{"compound": "TaFeAs", "space_group": "#62", "system": "neutral antisite Ta on the Fe sublattice (Ta_Fe), 24 atoms per supercell", "method": "MS1", "density of states within about 0.4 eV of the Fermi energy [states/eV per atom]": 0.541}
{"compound": "Ti2Nb5Mo", "space_group": "#139", "system": "Ta replacing Nb (Ta_Nb) (8-fold site), with 20% tantalum", "method": "r2SCAN+SOC", "density of states within about 0.4 eV of the Fermi energy [states/eV per atom]": 1.413}